When OsZr [Pm-3m] is calculated with DFT (PBEsol), the density of states within about 0.2 eV of the Fermi level is 0.205 states/eV per atom and the mean Fermi velocity is 9.386 10⁵ m/s.

We ran DFT (PBEsol) on a nanosheet of Bi2Se3 and found that its electron affinity is 5.10 eV.